{"formula": "wurtzite AlN", "case": "complex of a germanium atom occupying an aluminum lattice site and an aluminum vacancy (Ge_Al–V_Al), charge -1, spin 1/2, about Cs symmetry, nucleus: Al with 4 N at 1.87 to 1.93 Å, 1.87 Å from the atom with the most spin, mean of 2 alike", "xc": "DFT-HSE06", "e²qQ/h of ²⁷Al [MHz]": 6.70, "η": 0.10, "site spin magnetisation (Voronoi-cell integration) [electrons]": -0.002, "net s-electron spin within the atom's projector augmented-wave sphere [electrons]": -0.003, "site-projected net spin of p character (PAW sphere) [electrons]": -0.006, "d-projected spin magnetization within the atom's PAW sphere [electrons]": 0.003}
{"formula": "α-Al2O3", "case": "chromium atom occupying an aluminum lattice site (Cr_Al), charge +2, spin 1/2, about C1 symmetry, nucleus: Al with 6 O at 1.84 to 1.95 Å, 3.3 Å from the atom with the most spin", "xc": "DD-PBE0 on HSE06 geometries", "e²qQ/h of ²⁷Al [MHz]": 3.10, "site spin magnetisation (Voronoi-cell integration) [electrons]": 0.003}